Calculated properties

Calculations on randomly placed Li atoms on Al sites in cubic Al3Li in #221 (5.8 per 100 lattice sites, or 8% of the Al sites) with PBEsol yield a typical nearest-neighbour Li–Li separation of 2.83 Å, a typical separation of Li from its nearest Al neighbour of 2.81 Å and a typical nearest-neighbour Al–Al separation of 2.81 Å.